Computed values

We ran PBE+D3(BJ) on a neutral S antisite on the Se site (S_Se) (site 5 of 7) in Pt₃TaSSe₇ [P3m1, No. 156] (36-atom supercell, elemental reference states) and found that its formation energy is -0.58 eV. We ran DFT (PBEsol) on the (111) face of face-centered cubic Ru (film 10.9 angstroms in thickness) and found that its mean distance to the nearest neighbour is 2.600 Å, its distance between the film's outermost nuclei is 8.546 Å and its shortest distance between two atoms is 2.584 Å. We ran PW91 on the (100) face of TiHfN [Pmn2₁, No. 31] (film 4.7 angstroms in thickness) and found that its density of states within about 0.2 eV of the Fermi level is 1.020 states/eV per atom. When the (110) face of fluorite-type LuH₂ (film 7.1 angstroms in thickness) is calculated with DFT (PBE), the density of states within about 0.2 eV of the Fermi level is 0.265 states/eV per atom. We ran DFT (PBE) on the (010) surface of GaAl4AsSb4 [P1] (6.5 Å film) (remark: doubtful: the gap is so narrow that the bands may be crossed or inverted) and found that its calculated smallest direct gap is 0.329 eV. We ran HSE06 hybrid DFT on the (11-20) face of HgCdSeTe [R3m, No. 160] (film 4.5 angstroms in thickness) and found that its ionization potential is 5.81 eV. We ran PBE+D3 on the (11-20) face of SnMgCS [R3m, No. 160] (film 3.8 angstroms in thickness) (remark: doubtful: it includes the strain energy of another functional's geometry) and found that its surface energy is 0.65 J/m². We ran DFT-LDA on the (11-20) face of ZnCd₂STe₂ [P3m1, No. 156] (film 8.6 angstroms in thickness) and found that its electron affinity is 4.22 eV.